Computed values

DFT-r2SCAN predicts that Sc5GeTe4 in I4/m has a net magnetization of 0.0 Bohr magnetons per atom.
derived from AMSET without the carriers' screening of phonons (r²SCAN's bands fitted to HSE06's, with spin-orbit coupling), and from the phonons' Boltzmann equation (r²SCAN+rVV10) predicts that sulvanite-type copper tantalum telluride (temperature: 300) has a ZT_max (n-type, T = 900 K, κph scaled from 300 K) of 1.62.
DFT-r2SCAN predicts that BeLa2O4 in P21/c, No. 14 has a V/N of 13 Å3/atom.
Boltzmann equation in PET-MAD, on a structure that the potential relaxed and DFT didn't gives Na7Au9S8 in C2 (temperature: 300) an average lattice thermal conductivity at 300 K from the Boltzmann transport equation with a machine-learned potential of 0.60 W/(m·K), a MLIP-BTE lattice thermal conductivity κL in the best-conducting direction at 300 K of 0.64 W/(m·K), a lowest principal lattice thermal conductivity (LTC) at 300 K from a phonon BTE calculation with a machine learning potential (MLP) of 0.58 W/(m·K), a ratio of maximum to minimum directional lattice thermal conductivity at 300 K from the Boltzmann transport equation with a machine learning interatomic potential of 1.10, a Tr(κL)/3 of the isotope-pure crystal at 300 K from the phonon Boltzmann equation with an ML interatomic potential of 0.60 W/(m·K) and an average phonon broadening relative to mode frequency at 300 K from the BTE with a machine-learning force field of 5.30 %.
DFT-r2SCAN predicts that Ge2SiTi5 in I4/mcm, No. 140 (spin-orbit: if heavy) has a phonon-limited resistivity at 300 K along the most conductive direction (r2SCAN, with any spin-orbit correction) of 31.88 μΩ-cm, a resistivity anisotropy ρ_max/ρ_min (r2SCAN, with any spin-orbit correction) of 3.78, a r2SCAN Ziman electron-phonon resistivity at 77 K, SOC-corrected where applicable of 7.32 μΩ-cm, a phonon-limited TCR at 300 K (r2SCAN, including any SOC correction) of 0.383 % per K, a τ_Drude (300 K, r2SCAN, SOC-corrected where applicable) of 13.0 fs and a r2SCAN plasma energy including any spin-orbit correction of 2.46 eV.
DFT-r2SCAN gives GeNi3 in Pmmn, No. 59 a net magnetization of 0.0 Bohr magnetons per atom.
rev-vdW-DF2 predicts that F4MgTl2 in I4/mmm, No. 139 has a V/N of 17 Å3/atom.
When TiO2 (I41/amd) is measured, the smallest direct gap is 3.5 eV (anatase) and the density is 3.9 g/cm³ (anatase, theoretical density). HSE06+D3 gives anatase titanium dioxide in I41/amd, No. 141 a calculated Eg^dir of 4.06 eV, a D_calc of 3.99 g/cm^3 and an energy above the lowest-energy combination of other phases of -140 meV per atom.
the Bethe-Salpeter equation for an X-ray absorption spectrum (on r²SCAN's bands) predicts that cubic dinitrogen tetroxide in Im-3, No. 204 has a Bethe–Salpeter N 1s photoabsorption cross section at the lowest-energy peak of 6.73 Mb.
derived from perturbation theory for the dielectric response (r²SCAN) predicts that CaCu2SnGeTe4 in P1 has a ⟨Z*⟩(Sn) of 6.23 e and a highest principal index of refraction of 4.79.
DFT-r2SCAN predicts that NdZn3Pb in I4mm has a V/N of 21 Å3/atom.
PBEsol, from the optical spectrum predicts that O19Pt6Sr4 in I23, No. 197 (wavelength: 633, thickness: 10) has an ωp,intra of 0.83 eV.
DFT-r2SCAN predicts that vanadium(III) fluoride (VF3) in Cmcm, No. 63 has a bulk modulus K of 30 GPa.
r²SCAN+U predicts that the (100) surface of GdNiO2 in C2/m has an IP of 3.4 eV.
DFT-r2SCAN predicts that Co5Ga8 in I41/a, No. 88 has an energy above the lowest-energy combination of other phases of 116 meV per atom and a DOS at the Fermi level of 0.26 per eV per atom.
DFT-r2SCAN predicts that Co2Pt in Immm, No. 71 has a net magnetization of 1.4 Bohr magnetons per atom.